{"formula": "Y₃ScO₆ (213̄1) surface", "sg": "R3̄", "xc": "r2SCAN", "γ_surf [J/m²]": 1.38}
{"formula": "TiMo7", "sg": "P4/mmm", "case": "(100) surface", "xc": "r2SCAN", "γ_surf [J/m²]": 2.96}
{"formula": "Hf₃Ta₂Ge₃ (112̄2) surface", "sg": "P6₃/mcm", "xc": "r²SCAN+rVV10", "γ_surf [J/m²]": 2.35}
{"formula": "Zr10Ga3Sb3", "sg": "P-62m", "case": "(10-12) surface", "xc": "r2SCAN", "γ_surf [J/m²]": 1.59}
{"formula": "chalcopyrite MgSiAs₂ (103) surface", "sg": "I4̄2d", "xc": "r²SCAN+rVV10", "γ_surf [J/m²]": 0.97}
{"formula": "Cu₃GeTe₄ (001) surface", "sg": "I4̄2m", "xc": "r²SCAN+rVV10", "γ_surf [J/m²]": 0.55}
{"formula": "Sc₃Ga₄ (110) surface", "sg": "Immm", "xc": "r2SCAN", "γ_surf [J/m²]": 1.24}
{"formula": "Cr₃FeAs₄ (102̄) surface", "sg": "P2/m", "xc": "r2SCAN", "γ_surf [J/m²]": 1.16}
{"formula": "Ba₃Y₄O₉ (101̄7) surface", "sg": "R32", "xc": "r2SCAN", "γ_surf [J/m²]": 1.03}
{"formula": "YThN₂ (110) surface", "sg": "P4/mmm", "xc": "r2SCAN", "γ_surf [J/m²]": 1.13}
{"formula": "Y₅ZrN₆ (311) surface", "sg": "C2/m", "xc": "r2SCAN", "γ_surf [J/m²]": 1.20}
{"formula": "Mg₃MoO₆ (213̄4) surface", "sg": "R3̄", "xc": "r2SCAN", "γ_surf [J/m²]": 1.20}
{"formula": "Sr₂MgNi₁₆ (0001) surface", "sg": "R3m", "xc": "r2SCAN", "γ_surf [J/m²]": 1.66}
{"formula": "La₅Si₃ (101̄0) surface", "sg": "P6₃/mcm", "xc": "r2SCAN", "γ_surf [J/m²]": 0.90}
{"formula": "BaCu₂O₂ (100) surface", "sg": "I4₁/amd", "xc": "r2SCAN", "γ_surf [J/m²]": 0.65}
{"formula": "Ni₄GaGe (130) surface", "sg": "Pmc2₁", "case": "non-spin-polarized", "xc": "r²SCAN+rVV10", "γ_surf [J/m²]": 1.98}
{"formula": "Hf3GeO8", "sg": "I-42m", "case": "(001) surface", "xc": "r2SCAN", "γ_surf [J/m²]": 1.38}
{"formula": "NaCdAlF₆ (010) surface", "sg": "Pnma", "xc": "r2SCAN", "γ_surf [J/m²]": 0.58}
{"formula": "BaZnAsF (100) surface", "sg": "P4/nmm", "xc": "r2SCAN", "γ_surf [J/m²]": 0.64}
{"formula": "Pt2Mo-type VNi₂ (001) surface", "case": "non-spin-polarized", "xc": "r2SCAN", "γ_surf [J/m²]": 3.02}
{"formula": "Rb₂Se₂O₇ (100) surface", "sg": "C2/c", "xc": "r2SCAN", "γ_surf [J/m²]": 0.15}
{"formula": "Fe₂Co₃ (105) surface", "sg": "I4/mmm", "xc": "r2SCAN", "γ_surf [J/m²]": 2.67}
{"formula": "NaPd₄Cd₈ (111) surface", "sg": "I4/mmm", "xc": "r2SCAN", "γ_surf [J/m²]": 0.88}
{"formula": "TbCr2Si2C", "sg": "P4/mmm", "case": "(113) surface", "xc": "r2SCAN", "γ_surf [J/m²]": 1.75}
{"formula": "FeB2", "sg": "Pnma", "case": "(110) surface, no spin", "xc": "r2SCAN", "γ_surf [J/m²]": 2.97}
{"formula": "chalcopyrite MgGeAs₂ (110) surface", "xc": "r²SCAN+rVV10", "γ_surf [J/m²]": 0.79}
{"formula": "NaPd₄Zn₈ (111) surface", "sg": "I4/mmm", "xc": "r2SCAN", "γ_surf [J/m²]": 1.09}
{"formula": "InGa₂N₃ (313) surface", "sg": "Cm", "xc": "r²SCAN+rVV10", "γ_surf [J/m²]": 1.81}
{"formula": "Co₂₁Ga₂B₆ (110) surface", "sg": "Fm3̄m", "xc": "r2SCAN", "γ_surf [J/m²]": 2.49}
{"formula": "wurtzite-derived Mg2SbN3", "sg": "Cmc21", "case": "(110) surface", "xc": "r2SCAN", "γ_surf [J/m²]": 1.76}
{"formula": "ordered Mn₃Ge₀.₅Si₀.₅ (101̄0) surface", "sg": "P6̄m2", "xc": "r2SCAN", "γ_surf [J/m²]": 1.48}
{"formula": "Fe₃Al (210) surface", "sg": "Fm3̄m", "xc": "r2SCAN", "γ_surf [J/m²]": 2.20}